Calculated properties

amorphous In-Zn oxide (In:Zn = 1:1), Zn atom (bonded to 4 O; 2.25 Å from the defect) at interstitial H (charge +1; as a hydroxyl; nearest metals Zn at 2.2 Å, Zn at 2.3 Å, In at 2.4 Å, Zn at 2.8 Å and In at 2.9 Å); DFT-r2SCAN (remark: not checked against measurements; a learned potential made the glass; without the cell's charged background, about 0.2 eV higher per unit of positive charge; with the core hole its sign may differ); initial-state zinc 1s core-electron binding energy minus its mean value in the film without defects: 0.26 eV; defect-induced initial-state shift in the Zn 1s binding energy of the same atom: -0.01 eV
an O vacancy near the interface of amorphous SiO2 on amorphous InGaZnO4, 3.3 Å into the amorphous InGaZnO4 from interface 1; DFT-r2SCAN (remark: one site in one model; one charge is only metastable; includes a wider rearrangement of the stack; a lower structure may be missing; the same calculation in HSE06 missed its lab check); +2/+1 CTL referenced to the VBM of amorphous InGaZnO<sub>4</sub>: 2.77 eV
SiMe3(NHSiMe3) adsorbed on bare α-quartz SiO2(0001), closed by siloxane bridges, adsorbed as the whole molecule, 0.70 per square nanometre; r²SCAN+rVV10; Q<sub>Bader</sub>(adsorbate), net: 0.02 e; vacuum energy level shift on adsorption: 0.08 eV
Si(100)-(2×1), with one Cl on each dimer atom, etch step (*Ge)SiCl3 + Cl(g) → *Ge• + SiCl4(g) (Cl• breaking the last Si-Ge back bond, from the Si side; once the site has reacted with 2 Cl2; Ge in place of two of the site's Si neighbours), 1.18 nm² cell; HSE06-D3(BJ)//r²SCAN+rVV10 (remark: not checked against measurements; includes the strain of a crowded layer); desorption energy (E<sub>des</sub>) of the gas-phase product: 0.42 eV
magnesia (MgO), manganese-on-magnesium substitution (Mn<sub>Mg</sub>), charge state 0, 5 unpaired spins, defect concentration 1e20 cm⁻³; HSE06 (partly with r²SCAN force constants) + T-matrix and Boltzmann transport (remark: the same calculation in r2SCAN missed its lab check; leaves out scattering by the defect's spin or reorientation); average inverse relaxation time for phonon-defect scattering at 2 THz (mass term only): 0.17 ns⁻¹; average inverse relaxation time for phonon-defect scattering at 3 THz (mass term only): 1.1 ns⁻¹; average inverse relaxation time for phonon-defect scattering at 4 THz (mass term only): 5.8 ns⁻¹; average inverse relaxation time for phonon-defect scattering at 6 THz (mass term only): 120 ns⁻¹; average inverse relaxation time for phonon-defect scattering at 8 THz (mass term only): 42 ns⁻¹; average inverse relaxation time for phonon-defect scattering at 12 THz (mass term only): 17 ns⁻¹
N,N'-diisopropylformamidine adsorbed on bare Cu(111), adsorbed as the whole molecule, 0.67 per square nanometre; rev-vdW-DF2 (remark: the same calculation in r2SCAN+rVV10 missed its lab check); E<sub>ads</sub> (negative for stable adsorption): -1.28 eV
the aqueous cleavage of the Si-O bond of Si(OH)3-OSi(OH)3 (a cluster model of SiO2) by F⁻, 2 further explicit waters, etchant at 1 mol/L, associative path; ωB97M-V/SMD//B3LYP-D4 (remark: this method missed its lab check); Gibbs free energy of the reactant complex relative to the separated reactants at 25 °C: -20.3 kJ/mol; Gibbs free energy of the first transition state (Si-F bond formation) relative to the separated reactants at 25 °C: 12.2 kJ/mol; relative Gibbs energy of the intermediate adduct (25 °C, separated reactants taken as zero): -6.8 kJ/mol; G(TS2) − G(separated reactants) for the Si–O bond-breaking step at 25 °C: 35.2 kJ/mol; Gibbs free energy of the product complex relative to the separated reactants at 25 °C: 11.4 kJ/mol
V_O in amorphous In-Zn-O (In:Zn = 5:1 at. ratio), S5 (174-atom structural model); DFT-HSE06 (remark: a learned potential made the glass; not checked against measurements; corrected for the glass's own relaxation); percolation barrier for migration, referenced to the deepest site, charge +2: 1.11 eV
adlayer of acac on Rh(111), 1.01 nm² cell, acac: acetylacetonate; rev-vdW-DF2 (remark: not checked against measurements); mean formation energy per adsorbate at 1.0 per nm², referenced to CH<sub>4</sub>(g), H<sub>2</sub>O(g) and H<sub>2</sub>(g): 4.12 eV; mean formation energy per adsorbate at 2.0 per nm², referenced to CH<sub>4</sub>(g), H<sub>2</sub>O(g) and H<sub>2</sub>(g): 4.03 eV; mean formation energy per adsorbate at 3.0 per nm², referenced to CH<sub>4</sub>(g), H<sub>2</sub>O(g) and H<sub>2</sub>(g): 4.37 eV; mean formation energy per adsorbate at 4.0 per nm², referenced to CH<sub>4</sub>(g), H<sub>2</sub>O(g) and H<sub>2</sub>(g): 4.81 eV; mean formation energy per adsorbate at 5.0 per nm², referenced to CH<sub>4</sub>(g), H<sub>2</sub>O(g) and H<sub>2</sub>(g): 5.17 eV
H interstitial in amorphous In-Ga-Zn-O (In:Ga:Zn = 1:1:2), S7 (162-atom structural model); HSE06 (relaxed in HSE06) + transition-state theory with r²SCAN prefactors (remark: a learned potential made the glass; the activation energy is too high, to judge by measurements; corrected for the glass's own relaxation); effective activation energy of defect diffusion, charge state +1, 100 to 400 °C: 1.29 eV; log₁₀(D₀ / cm² s⁻¹) for charge state +1, 100–400 °C: -0.9
β-Si<sub>3</sub>N<sub>4</sub>(0001) surface terminated with 6.0 OH nm⁻² and 6.0 NH nm⁻², bis(acetylacetonato)dicarbonylruthenium adsorbed, surface cell area 1.50 nm²; rev-vdW-DF2//r²SCAN+rVV10 (remark: not checked against measurements; the slab has a lower form); molecular ΔE<sub>ads</sub> (negative for binding): -0.74 eV
surface reaction CH<sub>2</sub>NH(ads) → CHNH(ads) + H(ads) on ScSi(010) with mixed Sc/Si termination (c < a < b); rev-vdW-DF2 (remark: not checked against measurements); surface reaction energy ΔE, each adsorbate in its own cell: -0.02 eV
RhSi (P213), free-standing 0.45 nm diameter [111] nanowire, 10 atoms per repeat, as Rh5Si5; PBEsol on rescaled r²SCAN geometries (remark: not checked against measurements; partly reconstructed from the ideal cut); E − E<sub>bulk</sub> per atom at 0 K: 1.552 eV per atom; energy relative to bulk, normalised to the nominal surface area (T = 0 K): 2.18 J m⁻²
bare TiN(100), reaction RuCp2 → C10H9Ru* + H* (by C-H scission, with the H going to the surface's N; RuCp2 = bis(cyclopentadienyl)ruthenium) at a full inhibitor layer of pyridine (bound by pyridine → C5H4N* + ½ H2; 4.5 per nm²), less one molecule per cell,, 1.78 nm² cell; rev-vdW-DF2//r²SCAN+rVV10 (remark: not checked against measurements; a higher saddle may lie on the way; an unconfirmed saddle; other bonds change too; the inhibitors move aside, over an unknown barrier); saddle-point energy relative to the isolated reactants: 1.77 eV; activation barrier from the adsorbed state: 2.27 eV; increase in TS energy caused by the inhibitor, relative to the uninhibited surface, each at its best site: 1.35 eV
reaction Si<sub>2</sub>* → 2 Si* on Al-terminated Al<sub>3</sub>Ta(110); rev-vdW-DF2 (remark: not checked against measurements); surface reaction energy ΔE, each adsorbate in its own cell: 0.72 eV
amorphous indium-gallium oxide (1:5 In:Ga), O atom (bonded to 3 Ga at 1.84 to 2.24 Å), sample 2, generated by quenching, no defect introduced; LAK on r²SCAN geometries (remark: such values missed their lab check; a learned potential made the glass); ¹⁷O NMR quadrupolar coupling parameter C_Q: 4.70 MHz